Computed values

According to PBEsol, orthorhombic MoNbB(111) (space group Cmcm) has a workfunction of 4.56 eV.